Computed values

At the GLLB-SC level, tetragonal ZnMgF4 (space group No. 113) shows an electron band mass of 0.63 m_e.

According to GGA-PBEsol, the (11-20) rhombohedral CoPtOSe surface (space group No. 160) (7.7 Å thick layer) has an E_vac − E_F of 4.95 eV.

At the r²SCAN level, a neutral P vacancy (site 4 of 4) in Ga5P4As (space group Cm) (30-atom cell, from the pure elements) (remark: doubtful: it includes the strain energy of another functional's geometry) shows a defect formation enthalpy ΔH_f of 3.84 eV.

At the DFT-LDA level, a Bi_{Te} center in trigonal Sn2S2SeTe (space group No. 156) (at a (0001) biaxial strain of -0.75% (ordered structure's axes), site fraction 1/4) (remark: doubtful: it includes the strain energy of another functional's geometry) shows a substitution energy of -0.01 eV.

At the r²SCAN level, monoclinic AlIn4P4As (space group No. 8) shows an electron band mass of 0.09 m_e.

According to rev-vdW-DF2, a sheet of CrPS4 (space group C2/m) (2 layers) has a largest atomic spin magnetic moment of 2.775 μB.

According to RPBE, the (001) orthorhombic Ni2CoSi6 surface (space group No. 71) (5.7 Å thick layer) has a DOS within ~0.2 eV of E_F of 0.556 states/eV per atom.

At the PET-OMat-S (machine-learned potential) level, a Se_{S} center (next to 5 Zr) in tetragonal Zr3HfSi4S4 (space group No. 107) (1 out of 8) shows a substitution energy of 0.55 eV.

According to RPBE, a 2D sheet of Nb2Ta2TeSe7 (remark: doubtful) has an E_vac − E_F of 4.72 eV.

According to GGA-PBE, a C_{N} center (site 3 of 3) in trigonal AlGa5N6 (space group No. 157) (5.56% C doping) has a unit cell dimension a of 5.551 Å, a cell length c of 5.243 Å, an average distance from the dopant site to its 4 nearest neighbors of 1.972 Å and a relative change in volume per atom of 0.745 %.

At the PET-OMat-S (machine-learned potential) level, the (11-20) rhombohedral Cd2BeMg2Te5 surface (space group No. 160) (9.0 Å thick layer) shows an E_surf of 0.19 J/m².

According to PBE+D3(BJ), the (100) surface of SrAg2AlSb (space group I4mm) (8.9 Å film) (remark: doubtful) has a DOS within ~0.2 eV of E_F of 0.408 states/eV per atom.

According to WC, orthorhombic InAlScYN4 (space group No. 25) (remark: doubtful: it includes the strain energy of another functional's geometry) has a mixing energy relative to YScIn2N4 and YScAl2N4 in the Pmm2 structure of 87.69 meV/atom.

According to GGA-PBE, a Ge_{Al} center in rhombohedral AlInCu2O4 (space group No. 166) (1 out of 4) has a calculated ε(lowest unoccupied) − ε(highest occupied) of 0.000 eV.

According to PBE+D3, a 2D sheet of hexagonal Al2SeS (space group No. 186) (1-layer-thick film) (remark: doubtful: it includes the strain energy of another functional's geometry) has an E_f of -0.77 eV/atom.

According to GGA-PBEsol, a Mn_{Ag} center in cubic AgSbO3 (space group No. 227) (1 out of 8) (remark: doubtful: the moment doesn't fit the electron count, so bands are partly filled on this k-mesh) has a total spin magnetic moment of the cell of 4.949 μB and a largest atomic spin magnetic moment of 4.511 μB.